Ba5Pd4S2 [No. 71]
functional: DFT-PBEsol
net magnetic moment μ: 0.00 Bohr magnetons per atom

CuZn2GaS4 [No. 17]
functional: DFT-r2SCAN
net magnetic moment μ: 0.00 Bohr magnetons per atom